According to harmonic transition-state theory on rev-vdW-DF2, the reaction H2O2* → 2 OH* on Ir(111) precovered with 1.9 hfac per nm² (1.61 nm² cell, hfac: hexafluoroacetylacetonate) (remark: this method missed its lab check on clean surfaces' barriers; the layer rearranges into a higher form than its reference, and a lower one may exist; the saddle has no imaginary mode on a rigid slab; the saddle is mainly another motion than the bond's breaking) has a common logarithm of the rate constant of the back reaction in s⁻¹ per site, at 300 °C and unit coverages of -8.4.